{"compound": "amorphous In-Zn-O with In:Zn = 1:1", "system": "O atom (of a hydroxyl; neighbours Zn at 2.04 Å (which has 4 O), Zn at 2.12 Å (4 O), Zn at 2.21 Å (5 O); H at 0.972 Å; 0.97 Å from the defect) at interstitial H (charge -1; as a hydroxyl; nearest metals Zn at 2.4 Å, Zn at 2.6 Å, Zn at 2.7 Å, Zn at 2.7 Å and Zn at 2.9 Å)", "method": "r2SCAN", "remark": "not checked against measurements; a learned potential made the glass; it may ionize in a larger cell; metals trap two of the electrons, and in HSE06 such forms are almost never as stable as charge +1; includes a lasting rearrangement of the glass; without the cell's charged background, about 0.2 eV higher per unit of positive charge; with the core hole its sign may differ", "initial-state O 1s core-level binding energy shift relative to the O average in the defect-free film [eV]": 1.02, "initial-state ΔBE(O 1s) vs. the same atom without the defect [eV]": 1.36}
{"compound": "low-density a-InGaZnO4 (ρ = 4.75 g/cm³)", "system": "O atom (bonded to 1 In and 2 Zn; 3.98 Å from the defect) at interstitial H (charge +1; as a hydroxyl; nearest metals Zn at 2.6 Å, Zn at 2.6 Å and In at 3.1 Å)", "method": "r2SCAN", "remark": "not checked against measurements; a learned potential made the glass; without the cell's charged background, about 0.2 eV higher per unit of positive charge; with the core hole its sign may differ", "initial-state O 1s core-level binding energy shift relative to the O average in the defect-free film [eV]": -0.28, "initial-state ΔBE(O 1s) vs. the same atom without the defect [eV]": 0.12}
{"compound": "amorphous phase of In-Ga-Zn-O with 5:1:3 cation stoichiometry", "system": "O atom (bonded to 2 In, 1 Ga and 1 Zn; 3.22 Å from the defect) at interstitial H (charge -1; as H on metal; nearest metals Zn at 1.7 Å, In at 2.0 Å, In at 3.0 Å, Zn at 3.1 Å and In at 3.5 Å)", "method": "r2SCAN", "remark": "not checked against measurements; a learned potential made the glass; usually not the lowest form at this charge; without the cell's charged background, about 0.2 eV higher per unit of positive charge; with the core hole its sign may differ", "initial-state O 1s core-level binding energy shift relative to the O average in the defect-free film [eV]": 0.58, "initial-state ΔBE(O 1s) vs. the same atom without the defect [eV]": -0.05}
{"compound": "amorphous Ga-Zn oxide (Ga:Zn = 1:1)", "system": "O atom (bonded to 2 Ga and 2 Zn; 3.24 Å from the defect) at an O vacancy holding one H (charge -1; as H on metal; the missing O was bonded to 2 Ga and 1 Zn; nearest metals Ga at 1.9 Å, Zn at 1.9 Å, Ga at 2.4 Å, Zn at 3.2 Å and Ga at 3.3 Å)", "method": "r2SCAN", "remark": "not checked against measurements; a learned potential made the glass; metals trap two of the electrons, and in HSE06 such forms are almost never as stable as charge +1; without the cell's charged background, about 0.2 eV higher per unit of positive charge; with the core hole its sign may differ", "initial-state O 1s core-level binding energy shift relative to the O average in the defect-free film [eV]": 0.73, "initial-state ΔBE(O 1s) vs. the same atom without the defect [eV]": -0.08}
{"compound": "amorphous phase of In-Ga-Zn-O with 4:2:3 cation stoichiometry", "system": "O atom (bonded to 1 In and 2 Ga; 3.59 Å from the defect) at an O vacancy (charge 0; the missing O was bonded to 3 In; nearest metals In at 1.6 Å, In at 2.0 Å, In at 2.2 Å, Ga at 3.0 Å and Zn at 3.2 Å)", "method": "r2SCAN", "remark": "not checked against measurements; a learned potential made the glass; with the core hole its sign may differ", "initial-state O 1s core-level binding energy shift relative to the O average in the defect-free film [eV]": 0.19, "initial-state ΔBE(O 1s) vs. the same atom without the defect [eV]": -0.03}
{"compound": "amorphous Ga-Zn-O with Ga:Zn = 5:1", "system": "O atom (bonded to 4 Ga; to 3 Ga without the defect; 2.63 Å from the defect) at an O vacancy holding one H (charge +1; as H on metal; the missing O was bonded to 3 Ga; nearest metals Ga at 1.7 Å, Ga at 1.8 Å, Ga at 2.2 Å, Ga at 3.5 Å and Ga at 3.5 Å)", "method": "r2SCAN", "remark": "not checked against measurements; a learned potential made the glass; without the cell's charged background, about 0.2 eV higher per unit of positive charge; with the core hole its sign may differ", "initial-state O 1s core-level binding energy shift relative to the O average in the defect-free film [eV]": 0.47, "initial-state ΔBE(O 1s) vs. the same atom without the defect [eV]": 0.77}
{"compound": "amorphous HfO2 between TaN(001) electrodes with 4.8 more O per nm²", "system": "model's only O atom bonded to two Hf and two Ta in the amorphous HfO2 in a stack", "method": "PBEsol on r²SCAN geometries", "remark": "atoms' shifts narrowly missed their lab check; one small model of the interface; the stack has a lower, rebuilt form; the shift's zero is unsure by a few tenths of an eV", "initial-state O 1s binding-energy shift (relative to the mean line 3 to 5.5 Å from the metal in the amorphous HfO2) [eV]": 0.27}
{"compound": "amorphous In-Ga-Zn oxide (In:Ga:Zn = 1:3:6)", "system": "O atom (bonded to 1 Ga and 2 Zn; 3.24 Å from the defect) at interstitial H (charge +1; as a hydroxyl; nearest metals Zn at 2.5 Å, Zn at 2.5 Å, Zn at 2.5 Å, In at 2.6 Å and Zn at 3.1 Å)", "method": "r2SCAN", "remark": "not checked against measurements; a learned potential made the glass; without the cell's charged background, about 0.2 eV higher per unit of positive charge; with the core hole its sign may differ", "initial-state O 1s core-level binding energy shift relative to the O average in the defect-free film [eV]": -0.10, "initial-state ΔBE(O 1s) vs. the same atom without the defect [eV]": 0.21}
{"compound": "amorphous phase of In-Ga-Zn-O with 3:2:1 cation stoichiometry", "system": "O atom (bonded to 2 In and 1 Ga; 1.76 Å from the defect) at interstitial H (charge -1; as a hydroxyl; nearest metals In at 2.6 Å, In at 2.7 Å, In at 2.9 Å, In at 2.9 Å and Ga at 3.2 Å)", "method": "r2SCAN", "remark": "not checked against measurements; a learned potential made the glass; it may ionize in a larger cell; metals trap two of the electrons, and in HSE06 such forms are almost never as stable as charge +1; without the cell's charged background, about 0.2 eV higher per unit of positive charge; with the core hole its sign may differ", "initial-state O 1s core-level binding energy shift relative to the O average in the defect-free film [eV]": 0.56, "initial-state ΔBE(O 1s) vs. the same atom without the defect [eV]": 0.02}
{"compound": "amorphous phase of In-Ga-Zn-O with 10:1:1 cation stoichiometry", "system": "O atom (bonded to 2 In and 1 Zn; 3.10 Å from the defect) at interstitial H (charge -1; as a hydroxyl; nearest metals Zn at 2.5 Å, In at 2.6 Å, In at 2.6 Å, In at 3.0 Å and In at 3.3 Å)", "method": "r2SCAN", "remark": "not checked against measurements; a learned potential made the glass; it may ionize in a larger cell; metals trap two of the electrons, and in HSE06 such forms are almost never as stable as charge +1; without the cell's charged background, about 0.2 eV higher per unit of positive charge; with the core hole its sign may differ", "initial-state O 1s core-level binding energy shift relative to the O average in the defect-free film [eV]": -0.05, "initial-state ΔBE(O 1s) vs. the same atom without the defect [eV]": 0.42}
{"compound": "amorphous In-Zn-O with In:Zn = 2:1", "system": "O atom (bonded to 4 In; 3.88 Å from the defect) at an O vacancy holding two H (charge +2; as one H on metal and a hydroxyl; the missing O was bonded to 2 In and 2 Zn; nearest metals In at 2.0 Å, Zn at 2.1 Å, In at 2.7 Å, Zn at 3.3 Å and Zn at 3.4 Å)", "method": "r2SCAN", "remark": "not checked against measurements; a learned potential made the glass; without the cell's charged background, about 0.2 eV higher per unit of positive charge; with the core hole its sign may differ", "initial-state O 1s core-level binding energy shift relative to the O average in the defect-free film [eV]": 0.24, "initial-state ΔBE(O 1s) vs. the same atom without the defect [eV]": -0.03}
{"compound": "amorphous phase of In-Ga-Zn-O with 4:1:1 cation stoichiometry", "system": "O atom (bonded to 3 In; 3.08 Å from the defect) at an O vacancy holding one H (charge -1; as H on metal; the missing O was bonded to 4 In; nearest metals Ga at 1.7 Å, In at 1.7 Å, In at 1.8 Å, In at 3.2 Å and Zn at 3.6 Å)", "method": "r2SCAN", "remark": "not checked against measurements; a learned potential made the glass; it may ionize in a larger cell; metals trap two of the electrons, and in HSE06 such forms are almost never as stable as charge +1; without the cell's charged background, about 0.2 eV higher per unit of positive charge; with the core hole its sign may differ", "initial-state O 1s core-level binding energy shift relative to the O average in the defect-free film [eV]": 0.29, "initial-state ΔBE(O 1s) vs. the same atom without the defect [eV]": 0.06}